Calculated properties

Within revTPSS, the yttrium silver gallium selenide Y₁₅Ag₁₆GaSe₃₂ (P1) is found to have a magnetization M of 0.0 μB/atom.
Within r²SCAN, wurtzite-derived Mg2SbN3 (Cmc21) is found to have a mass density of 4.35 g/cc, an energy above the convex hull of competing phases of -14 meV atom⁻¹ and a cohesive energy per atom of 3.92 eV/atom.
Within r²SCAN+rVV10, SbAsO4 (P21/m) is found to have an elastic shear modulus of 22 GPa and an elastic modulus (E) of 55 GPa.
the silver magnesium gallium telluride AgMg₂GaTe₄ (I4̄) was studied in HSE, where its theoretical band gap equals 1.9 eV.
Sn₂Sb₂Te₄S (P3̄m1) was studied in HSE06+D3, where its theoretical smallest direct gap equals 0.16 eV, its theoretical SOC-corrected band gap equals 0.15 eV, its mass density equals 6.54 g/cc and its energy above the convex hull of competing phases equals 29 meV atom⁻¹.
Within r²SCAN for the defects, against the other code's G0W0 band edges, the strontium hafnium titanium oxide Sr₄Hf₃TiO₁₂ (P1̄) is found to have a p-type doping limit above the G0W0 VBM of 1.57 eV.
magnesium acetylide (P4₂/mnm) was studied in r²SCAN+rVV10, where its volume per atom equals 13 Å^3/atom.
Within r²SCAN, the (101) surface of ZnAl2S4 (I-4) (remark: may be polar) is found to have a surface energy of 0.7 J m⁻².
Within r²SCAN, the (101) surface of TaNb₂Ru₃ intermetallic (Pmma) is found to have a WF of 4.0 eV.
Within r²SCAN, the (112̄2) surface of FeBi intermetallic (P6₃/mmc) is found to have a WF of 4.2 eV.
Within r²SCAN, CoCaGeH (P4/nmm) is found to have a mass density of 4.78 g/cc, an energy above the convex hull of competing phases of 36 meV atom⁻¹, a cohesive energy per atom of 3.72 eV/atom and a N(EF) of 0.28 per eV per atom.
Within r²SCAN, the potassium copper oxide KCuO (I4/mmm) is found to have a mass density of 3.36 g/cc, an energy above the convex hull of competing phases of -60 meV atom⁻¹ and a cohesive energy per atom of 3.62 eV/atom. Measurements on KCuO (KAgO type, I-4m2) find a density of 3.27 g/cm³ (directly measured density).
The (101̄2) surface of Hf₂Zr₂Al₃ intermetallic (P6/mmm) was studied in the study of adsorption in HSE06+D4 (starting from r²SCAN's structures), where its H* adsorption energy ΔE_ads (hybrid DFT, HSE06+D4) equals -1.38 eV.
Within r²SCAN, Ir₂In₅ intermetallic (P6₃/mmc) is found to have a formation energy per atom of -0.2 eV/atom.
Within r²SCAN+rVV10, a (211)-oriented tin ditelluride surface (I4/mcm) is found to have a surface energy of 0.3 J m⁻².
MgNi₆Ga₆ intermetallic (P6/mmm) was studied in r²SCAN, where its mass density equals 7.77 g/cc, its energy above the convex hull of competing phases equals 41 meV atom⁻¹, its cohesive energy per atom equals 3.95 eV/atom and its N(EF) equals 0.48 per eV per atom.